DFT results

MnFeNi₈ (P4/m) / DFT (r2SCAN) / E_f: -0.09 eV per atom
MnMoO₄ (I4₁/a) / r²SCAN+U / maximum on-site magnetic moment: 4.38 μB / J_s: 0.00 T / energy by which FM order is favored over the best competing order: -3 meV per magnetic atom
YZrTiN₃ (011̄2) (P3m1) / DFT (PBEsol) / γ_surf: 1.35 J/m²
Sr₆Ge₅N₂ (Pmmn) / r²SCAN+rVV10 / net magnetic moment μ: 0.00 μ_B/atom
Co₃Ni₄Si₁₃As (R3) / DFT (r2SCAN) / calculated band gap E_g: 0.00 eV
Mg₃CdSb₈ (C222), temperature: 600, bands: hse06, carriers: holes, doping: 19 / phonons at Γ and the response to a field (r²SCAN+rVV10) / static dielectric constant used in AMSET: 18.7 / effective polar phonon energy: 16 meV
Y4P2S (R-3m), (01-15) surface / DFT (r2SCAN) / γ_surf: 0.89 J/m²
Mg₃Cd₅Sb₈ (P1), temperature: 900, bands: hse06, carriers: holes, doping: 19 / strained cells' stresses (r²SCAN+rVV10) / longitudinal modulus used as AMSET input: 75 GPa
9R-Si / DFT (r2SCAN) / net magnetic moment μ: 0.00 μ_B/atom
MgNiGe₂O₆ (R3), temperature: 300 / Boltzmann equation in PET-MAD, on a structure that the potential relaxed and DFT didn't / wave-like tunneling fraction of κ_L at 300 K from the Boltzmann transport equation with a machine learning potential: 5.27 % / fractional four-phonon scattering rate Γ_4/Γ_tot of heat-carrying phonons at 300 K from the Boltzmann transport equation (BTE) using an ML interatomic potential: 7.8 % / κ-weighted median phonon MFP (MLIP, BTE, 300 K): 25.3 nm / a-axis lattice thermal conductivity at 300 K (BTE, machine-learned potential): 8.81 W m⁻¹ K⁻¹ / BTE-calculated LTC along the b axis at 300 K using a machine-learning force field (MLFF): 8.81 W m⁻¹ K⁻¹ / MLIP-based BTE lattice thermal conductivity along c at 300 K: 7.34 W m⁻¹ K⁻¹
Ca₂CuTeO₆ (P2₁/c) / r²SCAN+U / E_f: -2.12 eV per atom
PdPt₄S₅ (Cccm), temperature: 300 / DFT (r2SCAN) / lattice thermal conductivity along the most conductive direction at 300 K (BTE, r2SCAN): 45.18 W m⁻¹ K⁻¹ / average lattice thermal conductivity κ_L at 300 K without isotope scattering (Boltzmann transport equation, r2SCAN): 42.47 W m⁻¹ K⁻¹ / proportion of heat-carrying phonon scattering due to four-phonon interactions in an r2SCAN BTE calculation at 300 K: 10.0 % / Λ_50 at 300 K (phonon BTE, r2SCAN): 176.8 nm / lattice thermal conductivity along the a axis at 300 K from the Boltzmann transport equation with r2SCAN: 45.18 W m⁻¹ K⁻¹ / lattice thermal conductivity along the b axis at 300 K (BTE, r2SCAN): 32.07 W m⁻¹ K⁻¹
La3Ni2B2N3 (I4/mmm), (110) surface, no spin / DFT (r2SCAN) / γ_surf: 1.07 J/m²
Ca₃LaTa₄C₂N₆ (R3̄m) / DFT (r2SCAN) / volumetric mass density: 8.92 g/cc / ΔE vs. competing phases: 143 meV atom⁻¹ / cohesive energy per atom: 6.53 eV per atom / DOS(E_F): 0.27 per eV per atom
CaSnTe2 (Pm) / hybrid DFT (HSE06) / calculated band gap E_g: 0.56 eV
Ca₃BC₁₇ (Amm2) / DFT (r2SCAN) / volumetric mass density: 2.52 g/cc / ΔE vs. competing phases: 38 meV atom⁻¹ / cohesive energy per atom: 6.86 eV per atom / DOS(E_F): 0.22 per eV per atom